Computed values

Task: estimate the PBE result for GaAlPSb [R3m] (+2% biaxial strain in the (0001) plane).
Answer: lattice constant a 4.216 Å, lattice constant c 20.21 Å, density 3.995 g/cm³, mean distance to the nearest neighbour 2.486 Å, shortest distance from Sb to its first shell of neighbours 2.626 Å and longest distance from Sb to its first shell of neighbours 2.693 Å

Task: estimate the PBE result for monoclinic ordered In0.125Ga0.5Al0.375N [Cm] (+1% uniaxial strain parallel to [001]).
Answer: lattice constant a 11.88 Å, lattice constant b 3.213 Å, lattice constant c 11.31 Å, density 5.124 g/cm³, mean distance to the nearest neighbour 1.947 Å and shortest distance from Al to its first shell of neighbours 1.914 Å